Simulation summary

Compound	Symmetry	System	measured	Method	Result
Ti₃MgK₄S₈	R3̄m, No. 166	-	-	r²SCAN	calculated density 2.83 g/cm^3; signed distance to the hull of all other phases (positive above) 47 meV/atom; cohesive energy (E_coh) 4.25 eV atom⁻¹; total DOS at the Fermi energy 0.25 per eV per atom
Ga₂CuSi₂	Cmcm, No. 63	-	-	r²SCAN	calculated density 5.02 g/cm^3; signed distance to the hull of all other phases (positive above) 47 meV/atom; cohesive energy (E_coh) 3.79 eV atom⁻¹; total DOS at the Fermi energy 0.17 per eV per atom
Ni₃WP₄	P2₁/m, No. 11	-	-	r2SCAN+rVV10	calculated density 7.81 g/cm^3; signed distance to the hull of all other phases (positive above) 73 meV/atom; cohesive energy (E_coh) 5.10 eV atom⁻¹; total DOS at the Fermi energy 0.45 per eV per atom
Cs2PbO3	Cmcm	-	-	r2SCAN+rVV10	calculated density 6.53 g/cm^3; signed distance to the hull of all other phases (positive above) -70 meV/atom; cohesive energy (E_coh) 3.63 eV atom⁻¹
SbI₂Cl	P1, No. 1	-	-	r2SCAN+rVV10	calculated density 4.39 g/cm^3; signed distance to the hull of all other phases (positive above) 36 meV/atom; cohesive energy (E_coh) 2.33 eV atom⁻¹
ZnSi₂O₅	P6/mmm, No. 191	-	-	r²SCAN	calculated density 2.44 g/cm^3; signed distance to the hull of all other phases (positive above) 283 meV/atom; cohesive energy (E_coh) 5.53 eV atom⁻¹
Zn₂HfMg	R3m, No. 160	-	-	r²SCAN	calculated density 7.91 g/cm^3; signed distance to the hull of all other phases (positive above) 56 meV/atom; cohesive energy (E_coh) 2.91 eV atom⁻¹; total DOS at the Fermi energy 0.40 per eV per atom
dichromium carbide (Cr₂C)	P3̄m1, No. 164	-	-	r²SCAN	calculated density 6.35 g/cm^3; signed distance to the hull of all other phases (positive above) 82 meV/atom; cohesive energy (E_coh) 4.78 eV atom⁻¹; total DOS at the Fermi energy 0.71 per eV per atom
Bi₂Cu₄O	P1̄, No. 2	-	-	r2SCAN+rVV10	calculated density 9.29 g/cm^3; signed distance to the hull of all other phases (positive above) 69 meV/atom; cohesive energy (E_coh) 3.75 eV atom⁻¹; total DOS at the Fermi energy 0.21 per eV per atom
TaAsTe	Immm, No. 71	-	-	r²SCAN	calculated density 10.01 g/cm^3; signed distance to the hull of all other phases (positive above) 102 meV/atom; cohesive energy (E_coh) 4.74 eV atom⁻¹; total DOS at the Fermi energy 0.45 per eV per atom
Cu2GeSiO6	Pmmn	-	-	r2SCAN+U	calculated density 4.53 g/cm^3; signed distance to the hull of all other phases (positive above) 30 meV/atom
NbLuO₃	Pnma, No. 62	-	-	r²SCAN	calculated density 8.51 g/cm^3; signed distance to the hull of all other phases (positive above) -36 meV/atom; cohesive energy (E_coh) 7.14 eV atom⁻¹
ZrGa3	I4/mmm	no spin	-	r²SCAN	calculated density 7.25 g/cm^3; cohesive energy (E_coh) 4.06 eV atom⁻¹; total DOS at the Fermi energy 0.257 per eV per atom
Sc₂BiF₃	P4mm, No. 99	-	-	r2SCAN+rVV10	calculated density 4.91 g/cm^3; signed distance to the hull of all other phases (positive above) 96 meV/atom; cohesive energy (E_coh) 5.32 eV atom⁻¹; total DOS at the Fermi energy 0.01 per eV per atom
OsRe₃Zr₂	P6₃/mmc, No. 194	-	-	r²SCAN	calculated density 15.01 g/cm^3; cohesive energy (E_coh) 7.46 eV atom⁻¹; total DOS at the Fermi energy 0.74 per eV per atom
In₂Ge₂Te₅	Pm, No. 6	-	-	r2SCAN+rVV10	calculated density 5.14 g/cm^3; signed distance to the hull of all other phases (positive above) 97 meV/atom; cohesive energy (E_coh) 3.06 eV atom⁻¹; total DOS at the Fermi energy 0.10 per eV per atom
Al(N3)3	R-3m	-	-	r²SCAN	calculated density 0.82 g/cm^3; signed distance to the hull of all other phases (positive above) 659 meV/atom; cohesive energy (E_coh) 4.35 eV atom⁻¹
HgBaRbSb	P4/nmm, No. 129	-	-	r²SCAN	calculated density 5.76 g/cm^3; signed distance to the hull of all other phases (positive above) 5 meV/atom; cohesive energy (E_coh) 2.25 eV atom⁻¹
MnCsF₄	P4/n, No. 85	-	-	r2SCAN+U	calculated density 4.35 g/cm^3; signed distance to the hull of all other phases (positive above) -18 meV/atom
NiPd2O3	P1	-	-	r2SCAN+U	calculated density 7.61 g/cm^3; signed distance to the hull of all other phases (positive above) 108 meV/atom; total DOS at the Fermi energy 0.25 per eV per atom
HgPt	P4/n, No. 85	-	-	r²SCAN	calculated density 16.24 g/cm^3; signed distance to the hull of all other phases (positive above) 131 meV/atom; cohesive energy (E_coh) 3.06 eV atom⁻¹; total DOS at the Fermi energy 0.51 per eV per atom
TlPd2TiO5	P4mm	-	-	r²SCAN	calculated density 7.25 g/cm^3; signed distance to the hull of all other phases (positive above) 313 meV/atom; cohesive energy (E_coh) 4.53 eV atom⁻¹; total DOS at the Fermi energy 0.37 per eV per atom
Zn₂CaO₃	Amm2, No. 38	-	-	r²SCAN	calculated density 4.84 g/cm^3; signed distance to the hull of all other phases (positive above) 19 meV/atom; cohesive energy (E_coh) 4.40 eV atom⁻¹
HfAu₂S₃	C2/m, No. 12	-	-	r2SCAN+rVV10	calculated density 8.00 g/cm^3; signed distance to the hull of all other phases (positive above) 30 meV/atom; cohesive energy (E_coh) 4.83 eV atom⁻¹
Sc₃BiO₆	R3̄, No. 148	no spin	-	r2SCAN+rVV10	calculated density 5.47 g/cm^3; cohesive energy (E_coh) 6.42 eV atom⁻¹
MnLiK₂H₆	Fm3̄m, No. 225	-	-	r²SCAN	calculated density 1.98 g/cm^3; signed distance to the hull of all other phases (positive above) 47 meV/atom; cohesive energy (E_coh) 2.30 eV atom⁻¹; total DOS at the Fermi energy 0.13 per eV per atom
rock-salt barium oxide	Fm3̄m, No. 225	-	density 5.992 g/cm³ (rock salt, 298 K, X-ray density), cohesive energy 233.3 kcal/mol, or 5.058 eV per atom (experimental atomization energy per formula unit)	r²SCAN	calculated density 5.98 g/cm^3; signed distance to the hull of all other phases (positive above) -511 meV/atom; cohesive energy (E_coh) 5.20 eV atom⁻¹
ZrSrSi	Pmmn, No. 59	-	-	r²SCAN	calculated density 4.02 g/cm^3; signed distance to the hull of all other phases (positive above) 53 meV/atom; cohesive energy (E_coh) 4.67 eV atom⁻¹; total DOS at the Fermi energy 0.23 per eV per atom
iridium(III) oxide (Ir₂O₃)	Ia3̄, No. 206	-	-	r²SCAN	calculated density 12.66 g/cm^3; cohesive energy (E_coh) 4.91 eV atom⁻¹
V3PdSb3	C2/m	-	-	r2SCAN+rVV10	calculated density 7.75 g/cm^3; signed distance to the hull of all other phases (positive above) 50 meV/atom; cohesive energy (E_coh) 4.23 eV atom⁻¹; total DOS at the Fermi energy 0.52 per eV per atom
MgB2O4	C2/c	-	-	r²SCAN	calculated density 2.96 g/cm^3; signed distance to the hull of all other phases (positive above) 142 meV/atom; cohesive energy (E_coh) 6.26 eV atom⁻¹
Sr2Mo2O5	I4/mmm	-	-	r²SCAN	calculated density 6.03 g/cm^3; signed distance to the hull of all other phases (positive above) 65 meV/atom; cohesive energy (E_coh) 5.70 eV atom⁻¹; total DOS at the Fermi energy 0.23 per eV per atom